Computed values

1. Cr3Si-type Nb₃Rh, uniaxial strain ∥ [110]: +0.5%: r²SCAN crystal density 9.275 g/cm^3, mean distance to the closest neighbouring atom 2.649 Å, smallest first-neighbour distance of niobium 2.572 Å, d_max from Nb to its first coordination shell 3.162 Å, average transverse strain -0.165 %